CdFe4MnO8 [F-43m] by r²SCAN+U, by a search for non-collinear orders => net moment with spins free to turn 15.00 μB per formula unit
HO2Ru [Pmn2_1] by r²SCAN, by a search for non-collinear orders => net moment with spins free to turn 1.00 μB per formula unit
MnRe3 [P6_3/mmc] by r²SCAN, by a search for non-collinear orders => net moment with spins free to turn 0.00 μB per formula unit